orthorhombic NaGaBr$_{2}$Cl$_{2}$ (space group Fmm2, orthorhombic) / r²SCAN+rVV10 / ρ$_{calc}$: 3.11 g cm⁻³ / cohesive energy E$_{c}$: 3.07 eV per atom
hexagonal Zr$_{5}$Ga$_{3}$ (space group P6$_{3}$/mcm, hexagonal) / DFT (r2SCAN) / ρ$_{calc}$: 6.76 g cm⁻³ / energy relative to competing phases: 0 meV/atom / cohesive energy E$_{c}$: 5.20 eV per atom / D(E$_{F}$): 0.63 per eV per atom
cubic Ba$_{2}$PtAuBi$_{6}$ (space group Fm$\bar{3}$m, cubic) / r²SCAN+rVV10 / ρ$_{calc}$: 9.27 g cm⁻³ / energy relative to competing phases: 360 meV/atom / cohesive energy E$_{c}$: 3.21 eV per atom / D(E$_{F}$): 0.74 per eV per atom
orthorhombic MnNb$_{3}$O$_{6}$ (space group Immm, orthorhombic) / DFT (r2SCAN) / ρ$_{calc}$: 6.05 g cm⁻³ / cohesive energy E$_{c}$: 6.48 eV per atom / D(E$_{F}$): 0.21 per eV per atom